DFT results

Calculations on an O vacancy with added N near the interface of monoclinic HfO2(001) on amorphous SiO2 (0.5 Å into the monoclinic HfO2 from interface 2) with HSE06 (remark: one site in one model; includes a wider rearrangement of the stack; not checked against measurements) yield a binding energy (positive if bound) relative to a free N atom (charge +2 before and after) of 1.30 eV, a binding energy (positive if bound) relative to a free N atom (charge +1 before and after) of 3.55 eV, a binding energy (positive if bound) relative to a free N atom (Fermi level at the VBM of monoclinic HfO2) of 1.30 eV and a binding energy (positive if bound) relative to a free N atom (Fermi level at mid-gap of monoclinic HfO2) of 5.69 eV.
Calculations on a V_O–N pair near the amorphous Al₂O₃/1L MoS₂ heterointerface (at a depth of 1.5 Å in amorphous Al₂O₃ from interface 1) with HISS (remark: one site in one model; includes a wider rearrangement of the stack; a lower structure may be missing; not checked against measurements) yield a binding energy (positive if bound) relative to a free N atom (Fermi level at mid-gap of monolayer MoS2) of 1.73 eV and a binding energy (positive if bound) relative to a free N atom (Fermi level at the CBM of monolayer MoS2) of 3.87 eV.